First-principles data

Crystal & System & Method & Remark & Work function [eV] \\
\hline
Cu1 O1 & sheet & HSEsol & doubtful: this k-mesh is coarse for a metal & 5.53 \\
PdTaNbSe6 & sheet & PBEsol & - & 5.27 \\
Fe1 Se1 & sheet, +1.6% biaxial strain in its plane & PBEsol & doubtful & 4.42 \\
Bi1 Ga1 Se2 Te1 & sheet & revTPSS & - & 5.51 \\